When YZrRh2 (No. 225) is calculated with DFT (r2SCAN), the formation energy is -0.8 eV/atom.